A thin film exposing the (10-10) face of zirconium monogermanide (ZrGe) (roughly 10 angstroms thick) was studied in PBE (remark: doubtful), where its mean density of states in a window of roughly ±0.2 eV centred on EF equals 0.295 states/eV per atom.
Within optB86b-vdW+U, CrAlO2Cl2 (Pmm2) is found to have a calculated widest DOS gap near the Fermi level EF of 2.395 eV and a calculated electronic gap between occupied and empty levels of 2.395 eV.
Within PBEsol, the (111) surface of Ag (Fm-3m) (11.7 Å film) is found to have a calculated VBM–CBM gap of 0.0 eV. When bulk Ag (Fm-3m) is measured, the band gap is 0 eV (a metal, no gap).
Sb-site Si (Si(Sb)) in half-Heusler NiScSb (1 of 8 replaced) was studied in PBE, where its unit-cell parameter a equals 6.081 Å, its mean dopant–neighbour distance over the 4 closest atoms equals 2.553 Å and its lattice volume change on a per-atom basis equals -1.703 %.
trigonal ordered Bi2Se0.5S0.5 (P-3m1, #164) was studied in PBE+D3(BJ), where its unit-cell parameter a equals 4.136 Å and its c equals 23.77 Å.
monoclinic ordered Sn0.5Ge0.5Te(010) (Cm, #8) (4.3 Å thick film) was studied in HSE06, where its ionization potential equals 4.6 eV.
tetragonal intermetallic CuNi(110) (P4/mmm, #123) (3.5 Å thick film) was studied in PBEsol, where its surface energy per unit area equals 2.2 J/m2.
Si-site Al (Al(Si)) (5-fold site) in tetragonal LaIrSi3 (lanthanum iridium silicide) (I4mm, #107) (1 of 15 replaced) was studied in PBEsol, where its substitution energy equals 0.4 eV.
antifluorite potassium chloroplatinate(111) (Fm-3m, #225) (11.5 Å thick film) was studied in LDA, where its electron affinity equals 5.0 eV.
The (001) surface of orthorhombic MnCoSi (manganese cobalt silicide) (Pnma, #62) (10.2 Å thick film) was studied in PBEsol, where its surface energy per unit area equals 2.7 J/m2.
InGaO3 (R3c) was studied in PBEsol, where its electron effective mass equals 0.18 m₀.
Within r²SCAN, HfTaN2 (P-6m2) is found to have a mean density of states in a window of roughly ±0.2 eV centred on EF of 0.319 states/eV per atom and a mean Fermi velocity ⟨vF⟩ of 4.958 10⁵ m/s.
Within r²SCAN, the (001) surface of TiRuSi (Pnma) (10.9 Å film) is found to have a mean density of states in a window of roughly ±0.2 eV centred on EF of 0.820 states/eV per atom.
Within PBEsol, As substituting for Si (next to 4 Si and 8 Ti) in Ti4AlSi3 (I4/mmm) (16.7% As) is found to have a mean density of states in a window of roughly ±0.4 eV centred on EF of 0.629 states/eV per atom.
Within HSE06@PBE, the (010) surface of orthorhombic niobia (Nb2O5) (Pmmn, #59) (19.3 Å thick film) is found to have an electron affinity of 3.9 eV. In the lab, Nb2O5 (phase not stated) shows an electron affinity of 4.33 eV.
Within PET-OMat-S (machine-learned potential), NaLi6Sc (R-3m) is found to have a Hill-averaged shear modulus GH of 4.11 GPa, a Young's modulus (Voigt–Reuss–Hill average) of 11.33 GPa, a C11 of 25.37 GPa, a C12 of 13.82 GPa, a C13 of 8.59 GPa and a C33 of 25.75 GPa.